Calculated properties

crystal; symmetry; case; functional; remark; relative energy vs. Cc ordering [meV per atom]
AuSn2Sb3; Cm; Imm2 order; PET-OMat-S (machine-learned potential); -; 0.228
Mg3S2Se; Cm, monoclinic; -; r2SCANh; doubtful: it includes the strain energy of another functional's geometry; 2.607